DFT results

O3-RhNaO2, (11-20)-plane biaxial strain: +3%; PBEsol on HSE06 bands+SOC; orientation-averaged electron mobility at 300 K 39.14 cm²/Vs; directionally averaged electron mobility in the plane of the applied strain at T = 300 K 42.13 cm²/Vs; out-of-plane electron mobility at 300 K under in-plane strain 33.15 cm²/Vs